Simulation summary

crystal  case  method  electronic DOS in a window of about ±0.2 eV centered on the Fermi energy [states/eV per atom]
TiV5  slab cut parallel to the (110) plane, ~14 Å thick ({211} of the parent cubic lattice), outermost V replaced by Cr  DFT-HSE06  0.969